| Formula | Space group | Case | Functional | (0001) out-of-plane strain [%] |
|---|---|---|---|---|
| InGa3TeSe3 | P3m1, #156 | (0001) in-plane biaxial strain of +1% | PBE+D3(BJ) | -0.706 |
| HgCdC2O6 | R-3, #148 | (0001) in-plane biaxial strain of +1.5% | GGA-PBE | -2.242 |
| Zr3CN | R3c, #161 | (0001) in-plane biaxial strain of +2% | GGA-PBEsol | -1.283 |
| Ge2As2Te5 | P-3m1, #164 | (0001) in-plane biaxial strain of -3% | rev-vdW-DF2 | 3.506 |
| TlInGeCl3I3 | R3m | -2% biaxial strain in the (0001) plane | rev-vdW-DF2 | 1.062 |
| MgCdS2 | R3m, #160 | (0001) in-plane biaxial strain of +1% | GGA-PBEsol | -0.884 |
| TiReS3Se | P3m1 | -3% biaxial strain in the (0001) plane | PBE+D3(BJ) | 1.037 |
| Mg2Zn4SSe5 | P3m1 | +1.6% biaxial strain in the (0001) plane | GGA-PBE | -1.005 |
| Na2HCl | R-3m | +3% biaxial strain in the (0001) plane | GGA-PBEsol | -1.821 |
| NaLiTa2O4 | P-3m1 | +1.6% biaxial strain in the (0001) plane | GGA-PBE | -0.583 |
| MoSiC2 | P6_3mc, #186 | (0001) in-plane biaxial strain of -1% | GGA-PBEsol | 0.530 |
| CdZnO2 | P3m1, #156 | (0001) in-plane biaxial strain of +1.5% | GGA-PBE | -1.427 |
| SnGe | R3m, #160 | (0001) in-plane biaxial strain of +1% | GGA-PBEsol | -0.577 |
| Zr3NbC4 | R-3m, #166 | (0001) in-plane biaxial strain of -2% | r²SCAN | 1.115 |
| Li6CS | P-6m2, #187 | (0001) in-plane biaxial strain of +1.5% | GGA-PBE | -0.173 |
| Mo4SSe3Te4 | P3m1, #156 | (0001) in-plane biaxial strain of -1.6% | PBE+D3(BJ) | 0.689 |